First-principles data

When Ba3SrAg4Se6 (space group Cm) (-1.5% biaxial strain in the (100) plane) is calculated with PBEsol, the energy relative to the unstrained structure is 3.411 meV per atom and the mean in-plane stress (negative in compression) is -1.409 GPa.

When Fe3Mn (space group Pm-3n) is calculated with LAK (remark: doubtful: it includes the strain energy of another functional's geometry), the alloy formation energy referenced to the Pm-3n phases of manganese and iron is -149.0 meV per atom.

We ran r2SCAN+rVV10 on copper(II) metasilicate (CuSiO3) (space group Pmma) (remark: not the ground state) and found that its maximum local spin moment is 0.723 μB.

We ran PBEsol on In4Sb3Bi (space group P-43m) (under biaxial strain of +1.5% in the (001) plane) and found that its lowest optical phonon frequency at Γ (imaginary shown as negative) is 29.28 cm-1.

When ordered In2Se2.5S0.5 (space group Cm) (uniaxial strain ε = -1.2% along [010]) is calculated with r2SCAN+D3(BJ), the unit cell dimension a is 18.98 Å, the lattice parameter b is 3.862 Å, the c lattice constant is 6.952 Å, the D_calc is 5.810 g/cm³, the mean nearest-neighbour distance is 2.611 Å and the minimum first-shell coordination distance d_min of Se is 2.618 Å.

When GaIn2NAs2 (space group Imm2) is calculated with PET-OMAD-S (machine-learned potential), the ΔH_f is -0.05 eV per atom.

When SnSi5 (space group Imm2) is calculated with AK13, the ε_∞ (isotropic average) is 11.06 and the long-wavelength refractive index n_∞ averaged over polarisation directions is 3.325.

We ran AM05 on Pb7Se2Te5 (space group C2/m) (remark: doubtful) and found that its effective mass of electrons is 0.13 m_e.

When Zn3Hg2MgS6 (space group P3m1) is calculated with r2SCAN, the lowest optical phonon frequency at Γ (imaginary shown as negative) is 20.46 cm-1, the orientation-averaged phonon thermal conductivity at 300 K is 2.480 W/m-K, the lattice thermal conductivity perpendicular to the c axis at 300 K is 3.221 W/m-K and the average lattice thermal conductivity of the isotopically pure crystal at 300 K is 2.548 W/m-K.

When Ti3O (space group R-3c) is calculated with HSE06, the electronic density of states near the Fermi level (within about 0.4 eV) is 0.397 states/eV per atom and the highest Γ-point phonon frequency of the simulation cell is 543.9 cm-1.

We ran PBEsol on SnK2BrI3 (space group Immm) and found that its ΔH_f is -1.24 eV per atom.

We ran PBEsol on MgCaRb2Sb2 (space group P-4m2) and found that its average volume per atom is 36.2 A^3/atom.